Simulation summary

With r2SCAN molecular dynamics, we obtain for the recoil ejection of ZrF from the surface of (-111) facet of monoclinic ZrO2, bare before replacement of O by 2 F at 0.8 nm⁻² (kick along the outward normal to the group ZrF as a whole with ligands that it shared with its neighbours, which has 5 Zr-O, 1 Zr-F and 1 F-Zr bonds to the surface and whose Zr lies 1.15 Å below the highest atom, 1.33 nm² cell at 0 K, one trajectory after a recoil of 21.11 eV, the departing fragment being the kicked atoms with any ligands that hung on them, less any that have broken away) (remark: may be off, as the trajectory didn't conserve energy well) a retarding force on the leaving fragment at 105.12 fs of 0.91 eV/Å, a retarding force on the leaving fragment at 148.75 fs of 2.45 eV/Å, a retarding force on the leaving fragment at 211.45 fs of -0.77 eV/Å and a retarding force on the leaving fragment at 289.43 fs of 5.42 eV/Å. Calculations on the recoil ejection of HfBr3 from the surface of a-HfO2 dosed with 7.5 HBr per nm², starting from the bare surface (kick along the outward normal to the group HfBr3 as a whole, which has 2 Hf-Br and 1 Hf-O bonds to the surface and whose Hf lies 1.29 Å below the highest atom, 1.19 nm² cell at 0 K, one trajectory after a recoil of 3.584 eV, the departing fragment being the kicked atoms with any ligands that hung on them, less any that have broken away) with r2SCAN molecular dynamics (remark: may be off, as the trajectory didn't conserve energy well; a learned potential made the glass) yield a retarding force on the leaving fragment at 41.8 fs of 2.38 eV/Å, a retarding force on the leaving fragment at 91.3 fs of 2.26 eV/Å, a retarding force on the leaving fragment at 154.3 fs of 1.77 eV/Å, a retarding force on the leaving fragment at 235.3 fs of -0.09 eV/Å, a retarding force on the leaving fragment at 329.8 fs of -0.22 eV/Å and a retarding force on the leaving fragment at 424.3 fs of 0.38 eV/Å. Calculations on the recoil ejection of TiF from the surface of fluorinated anatase TiO2(001), with 4.7 terminal F per nm² (kick along the outward normal to the group TiF as a whole, which has 4 Ti-O bonds to the surface and whose Ti lies 1.45 Å below the highest atom, 1.28 nm² cell at 0 K, one trajectory after a recoil of 15.42 eV, the departing fragment being the kicked atoms with any ligands that hung on them, less any that have broken away) with r2SCAN molecular dynamics yield a retarding force on the leaving fragment at 8.05 fs of 4.56 eV/Å, a retarding force on the leaving fragment at 16.15 fs of 6.00 eV/Å, a retarding force on the leaving fragment at 26 fs of 6.85 eV/Å, a retarding force on the leaving fragment at 37.24 fs of 5.61 eV/Å, a retarding force on the leaving fragment at 53.52 fs of 4.14 eV/Å and a retarding force on the leaving fragment at 74.21 fs of -2.01 eV/Å.